Simulation summary

Task: estimate the r2SCAN+rVV10 result for InSbSe in Pm.
Answer: layer exfoliation energy 15.9 meV/Å² and non-dispersion part of the exfoliation energy 4.69 meV/Å²

Q: What does r2SCAN+D4 give for NbSe2 in P-6m2?
A: The layer exfoliation energy is 17.8 meV/Å² and the non-dispersion part of the exfoliation energy is 5.21 meV/Å².

Task: estimate the r2SCAN+rVV10 result for SrSn$_2$O$_3$ in Pcca.
Answer: layer exfoliation energy 16.7 meV/Å²

Q: What does r2SCAN+D4 give for BiSc$_2$I$_2$ in R-3m?
A: The layer exfoliation energy is 11.23 meV/Å².